Calculated properties

AM05 gives TaTi2Fe (#40) (remark: doubtful: it includes the strain energy of another functional's geometry) a mixing energy relative to Ta3Fe and Ti3Fe in the Pm-3n structure of -9.583 meV/atom.
DFT-PBEsol gives Ta5TiFe2 (#115) (remark: doubtful: the cells may differ in a second way, such as a distortion that only some of them made, so their differences needn't come from the stated change) a mixing energy relative to Ta3Fe and Ti3Fe in the Pm-3n structure of -8.165 meV/atom.
AM05 predicts that TaTi5Fe2 (#115) (remark: doubtful: it includes the strain energy of another functional's geometry) has a mixing energy relative to Ta3Fe and Ti3Fe in the Pm-3n structure of -6.024 meV/atom.